1. sigma-phase W2Re3: DFT-r2SCAN magnetic moment 0.00 μB/atom
2. Na8SnGe7O12 (R3): DFT-r2SCAN magnetic moment 0.00 μB/atom
3. NbOsSb (#216): HSEsol magnetic moment 0.00 μB/atom
4. Zn15PdTe15 (#31): r²SCANh magnetic moment 0.00 μB/atom
5. CuAlO(AsO4) (#11): r²SCAN+U+rVV10 magnetic moment 0.00 μB/atom
6. RuInSi2P5 (#1): DFT-r2SCAN magnetic moment 0.00 μB/atom
7. Sc6WN8 (R3m): DFT-r2SCAN magnetic moment 0.00 μB/atom
8. Cu2InGaSe4 (Pmn21): DFT-r2SCAN magnetic moment 0.00 μB/atom
9. 1T-tantalum disulphide: r²SCAN+rVV10 magnetic moment 0.00 μB/atom
10. Ti2GaGe2Sb (#63): DFT-r2SCAN magnetic moment 0.00 μB/atom
11. SmNiSi2 (#63): DFT-r2SCAN (remark: 4f moments left out) magnetic moment 0.00 μB/atom
12. Cs3Bi7O9Te3 (#185): DFT-r2SCAN magnetic moment 0.00 μB/atom
13. LiMg2AlTe4 (#82): DFT-r2SCAN magnetic moment 0.00 μB/atom
14. Na2Ta8C9 (#166): DFT-r2SCAN magnetic moment 0.00 μB/atom
15. Hf3Zn3N (#227): r²SCAN+rVV10 magnetic moment 0.00 μB/atom
16. Sr4CaO5 (#166): DFT-r2SCAN magnetic moment 0.00 μB/atom
17. Ba4Zn2O (#123): DFT-r2SCAN magnetic moment 0.00 μB/atom
18. Re2N3 (#63): DFT-r2SCAN magnetic moment 0.00 μB/atom
19. SrBiTaO4F2 (#7): r²SCAN+rVV10 magnetic moment 0.00 μB/atom
20. SnV2O6 (#162): DFT-r2SCAN magnetic moment 0.22 μB/atom
21. brownmillerite barium indium oxide: r²SCANh magnetic moment 0.00 μB/atom
22. Ti8Pb3O4 (C2/m): DFT-r2SCAN magnetic moment 0.05 μB/atom
23. ZnSc3N2 (P63/mmc): DFT-r2SCAN magnetic moment 0.03 μB/atom
24. ZnBe3Te4 (#31): DFT-HSE06 magnetic moment 0.00 μB/atom